Simulation summary

amorphous InGaZnO4, In atom (bonded to 5 O; 3.23 Å from the defect) at an O vacancy (charge 0; the missing O was bonded to 3 In; nearest metals In at 1.7 Å, In at 1.8 Å, In at 2.1 Å, Zn at 3.1 Å and In at 3.2 Å) by r2SCAN meta-GGA (remark: such values missed their lab check, which had only other elements; a learned potential made the glass) -> nuclear quadrupole interaction constant C_Q(¹¹⁵In) 197 MHz, electric field gradient asymmetry parameter 0.85